Simulation summary

We ran DFT-PBEsol on LiZn intermetallic (Pm-3m) and found that its density of states N(E) averaged over approximately EF ± 0.2 eV is 0.305 states/eV per atom. We ran PBEsol+D3(BJ) on ZnSiP2 (R3m) and found that its density of states N(E) averaged over approximately EF ± 0.2 eV is 0.145 states/eV per atom. We ran SCAN on Mo2Co intermetallic (Fm-3m) and found that its density of states N(E) averaged over approximately EF ± 0.2 eV is 1.193 states/eV per atom. We ran DFT (r2SCAN) on L12 PdCu3 (Pm-3m) (+1% biaxial strain in the (111) plane) and found that its density of states N(E) averaged over approximately EF ± 0.2 eV is 0.344 states/eV per atom, its average vF is 6.882 10⁵ m/s, its E_strain is 2.361 meV per atom and its average of the two in-plane principal stresses (tension taken as positive) is 2.829 GPa. When YNbSe2Te2 (P-6m2) (on the lattice of InNbSe2Te2) is calculated with SCAN, the density of states N(E) averaged over approximately EF ± 0.2 eV is 1.024 states/eV per atom. We ran AM05 on TaW4Nb3 intermetallic (Cmmm) (+4.5% shear deformation between [001] and [010]) and found that its density of states N(E) averaged over approximately EF ± 0.2 eV is 0.662 states/eV per atom, its E_strain is 11.93 meV per atom and its stress in shear is 5.139 GPa. We ran LAK on CoPt2NiGe4 (Pm) (-0.8% uniaxial strain along [100]) and found that its density of states N(E) averaged over approximately EF ± 0.2 eV is 0.349 states/eV per atom. When WRe (Pm-3m) is calculated with SCAN, the density of states N(E) averaged over approximately EF ± 0.2 eV is 0.760 states/eV per atom, the average vF is 6.968 10⁵ m/s, the polarization-averaged intraband plasma energy is 9.054 eV and the direction-averaged ρλ is 5.057 10⁻¹⁶ Ω m². We ran LDA+U on AlVO2Se2 (P-6m2) (remark: doubtful) and found that its density of states N(E) averaged over approximately EF ± 0.2 eV is 0.255 states/eV per atom and its degree of spin polarisation around EF is 8.54 %. When Cu2SSe (P3m1) is calculated with WC, the density of states N(E) averaged over approximately EF ± 0.2 eV is 0.747 states/eV per atom. We ran DFT-PBEsol on RhCo intermetallic (R-3m) and found that its density of states N(E) averaged over approximately EF ± 0.2 eV is 1.524 states/eV per atom, its average vF is 3.583 10⁵ m/s, its degree of spin polarisation around EF is -16.12 %, its maximum local spin moment is 1.733 μB and its total-energy difference E − E_Pm is 9.73 meV per atom. When GeNiS2 (P-3m1) is calculated with LAK, the density of states N(E) averaged over approximately EF ± 0.2 eV is 0.621 states/eV per atom and the average vF is 4.289 10⁵ m/s.